Simulation summary

According to DFT-PBEsol, substitutional La on the Mo site in the Mo(110)/amorphous Al2O3/Mo(110) stack with 6.2 extra O atoms per nm² (at interface 1, in the electrode monolayer next to the oxide, with 6 Mo–defect and 3 O–defect bonds, 8.9×10¹³ cm⁻²) (remark: one site in one model; not checked against measurements) has a formation energy at the electrode's Fermi level (against double hcp La and bcc Mo) of -1.78 eV.

At the PBEsol ΔSCF on r²SCAN+rVV10 geometries level, an N atom (bonded to N and O) of intact adsorbed N2O on hydroxylated monoclinic HfO2(-111) surface (2.3 terminal OH/nm², 2.3 bridging OH/nm²) (θ = 0.76 nm⁻²) (remark: not checked against measurements; less sure, as electrons probably drifted into a level that the hole pulls down) shows a core-level N 1s binding-energy shift (relative to N bonded to N and O in gaseous N2O) of -1.94 eV.